Within MACE-MPA-0 (machine-learned potential), trigonal Cd4S3Se3Zn2 (P3m1, no. 156) is found to have a formation energy of -0.65 eV per atom.
monoclinic Lu2O8PTa (Cm, no. 8) was studied in DFT-PBE (remark: doubtful), where its formation energy equals -2.78 eV per atom.